Computed values

According to r2SCAN, orthorhombic Sc2NiSi3 [Fmmm] has a mean net atomic charge of Sc from Bader analysis of 1.59 e, a mean net atomic charge of Ni from Bader analysis of -1.16 e and a mean net atomic charge of Si from Bader analysis of -0.68 e.